Crystal & Case & Theory & Remark & Initial-state Ga 1s binding-energy shift (relative to its element's mean in the defect-free film) [eV] & Initial-state Ga 1s binding-energy shift (relative to the same atom without the defect) [eV] \\
\hline
amorphous InGaZnO4 (cooled at 3 K/ps) & Ga atom (bonded to 4 O; 3.84 Å from the defect) at an O vacancy holding one H (charge +1; as H on metal; the missing O was bonded to 1 In, 1 Ga and 2 Zn; nearest metals Zn at 1.8 Å, In at 2.2 Å, Zn at 2.3 Å, Zn at 3.0 Å and Ga at 3.1 Å) & r²SCAN & not checked against measurements; a learned potential made the glass; without the cell's charged background, about 0.2 eV higher per unit of positive charge; with the core hole its sign may differ & -0.43 & -0.10 \\